Crystal  Symmetry  Case  Theory  Remark  Result
Tl2O2ClBr  Pmm2  -  HSE06+D3  -  cell parameter a 3.729 angstrom; lattice parameter b 4.147 angstrom; unit-cell edge length c 8.671 angstrom; mass density 6.887 g/cc; nearest-neighbor distance averaged over all atoms 2.350 angstrom; mean interlayer spacing ⟨d⟩ 8.671 angstrom
SnNi  -  (11-20)-oriented film, thickness ≈ 14 Å  LDA  -  near-Fermi-level density of states (DOS, window half-width ≈ 0.2 eV) 0.561 states/eV per atom
TaW3S4Se4  Pmm2  -  GFN1-xTB (tight binding)  -  near-Fermi-level density of states (DOS, window half-width ≈ 0.4 eV) 0.361 states/eV per atom
TiVN  P3m1  neutral N vacancy, 27-atom cell  r²SCAN  -  mean radial displacement of the defect's first coordination shell (positive outward) 0.059 angstrom; displacement d_max of the most displaced host atom 0.063 angstrom
SrPt3Si2  P6/mmm  -  PBEsol  -  formation enthalpy -0.88 eV per atom
FeAs4  C2/m  (001) surface, 18.6 Å film  HSE06  doubtful: it includes the strain energy of another functional's geometry  E_surf 1.65 J m-2
AlAu4(001) surface  P2_13  10.4-Å-thick slab  HSE06  -  near-Fermi-level density of states (DOS, window half-width ≈ 0.2 eV) 0.239 states/eV per atom
HfGeO4  I41/a  La substituting for Hf, 1 in 4  r²SCAN  doubtful  substitution energy 3.66 eV
GaAgP2S6  C2  -  rev-vdW-DF2  -  50th-percentile optical transition energy 5.042 eV
Y5Bi4S  I4/m  -  r²SCAN  -  cell parameter a 9.746 angstrom; unit-cell edge length c 6.217 angstrom
Ru2B3  P6_3/mmc  substitutional nickel impurity at the ruthenium site, 1 of 16 replaced  PBEsol  -  substitution energy 1.39 eV
ScOF (scandium oxide fluoride)  Pnma  substitutional phosphorus impurity at the oxygen site, 1 of 16 replaced  PBEsol  -  calculated largest Eg near the Fermi energy 2.154 eV; calculated occupied-unoccupied gap 0.488 eV
MoTaSi(010) surface  Ima2  6.0-Å-thick slab  r2SCAN+SOC  -  near-Fermi-level density of states (DOS, window half-width ≈ 0.2 eV) 0.727 states/eV per atom
ordered Si0.5Sn0.5  Fmmm  neutral interstitial lithium, simulation box of 48 atoms  mBEEF  -  near-Fermi-level density of states (DOS, window half-width ≈ 0.4 eV) 0.172 states/eV per atom
AgInGa2  P4/mmm  -  BLYP  -  near-Fermi-level density of states (DOS, window half-width ≈ 0.4 eV) 0.365 states/eV per atom
SrSnF6  Fm-3m  In substituting for Sn, 1 in 4  r2SCAN+rVV10  -  net spin magnetisation per cell 0.986 μB; maximum local spin moment 0.154 μB
AuRh2Mg8(001) surface  C2/m  6.2-Å-thick slab  r²SCAN  -  near-Fermi-level density of states (DOS, window half-width ≈ 0.2 eV) 0.449 states/eV per atom
AlMn3Nb2  P6_3/mmc  -  PBEsol  -  volume 13.3 Å³ per atom
Hg2Cd4Se3Te3  P3m1  substitutional gold impurity at the mercury site (next to 1 Se and 3 Te), 1 of 6 replaced  r2SCAN+rVV10  doubtful: it includes the strain energy of another functional's geometry  substitution energy 0.69 eV
ordered Ga0.875Al0.125Se0.875S0.125  P3m1  substitutional germanium impurity at the gallium site (site 4 of 7), 1 of 21 replaced  HSE06+D3(BJ)  -  calculated occupied-unoccupied gap 0.000 eV; maximum local spin moment 0.144 μB
TlCsTeSe2(010) surface  C2/m  8.1-Å-thick slab  HSE06  doubtful: it includes the strain energy of another functional's geometry  E_surf 0.21 J m-2
Pd4Hf3Ge2Si2  C2/m  neutral silicon-on-palladium antisite, simulation box of 33 atoms  HSE06  -  near-Fermi-level density of states (DOS, window half-width ≈ 0.4 eV) 0.285 states/eV per atom
CuAg5  P4/mmm  -  PBEsol  -  volume 15.8 Å³ per atom
ordered Hf0.5Ti1.5CN  P4mm  substitutional vanadium impurity at the titanium site (site 1 of 3), 1 of 12 replaced  HSE06  doubtful: it includes the strain energy of another functional's geometry  substitution energy 1.03 eV
AlYMg  P-62m  -  r²SCAN  -  cell parameter a 7.359 angstrom; unit-cell edge length c 4.553 angstrom; mass density 3.271 g/cc; nearest-neighbor distance averaged over all atoms 2.957 angstrom; smallest interatomic separation 2.854 angstrom
ferroelectric LiNbO3  R3c  Ga substituting for Nb, 1 in 8  HSE06  doubtful: it includes the strain energy of another functional's geometry  substitution energy 8.42 eV
VTa3S10  Pm  -  PET-MAD-S 1.6+D3(BJ) (machine-learned potential)  -  volume 26.7 Å³ per atom
ordered Sn0.25Ge0.75  Cm  substitutional phosphorus impurity at the germanium site (site 4 of 12), 1 of 36 replaced  r²SCAN  -  near-Fermi-level density of states (DOS, window half-width ≈ 0.4 eV) 0.106 states/eV per atom
In4NiPd  Fmmm  neutral interstitial nickel, pure-element reservoirs, 24-atom supercell  HSE06  doubtful: it includes the strain energy of another functional's geometry  formation energy E_f 0.08 eV
AlYMgGe2(11-20) surface  P3m1  4.2-Å-thick slab  LDA  -  calculated VBM–CBM gap 0.57 eV
AgV4Te8  I-4m2  substitutional iodine impurity at the tellurium site (4-fold site), 1 of 16 replaced  PET-OMat-S (machine-learned potential)  -  substitution energy -0.10 eV
ScK2CsP2O8  P-3m1  substitutional calcium impurity at the potassium site, 1 of 4 replaced  DD-r2SCANH  doubtful  net spin magnetisation per cell 1 μB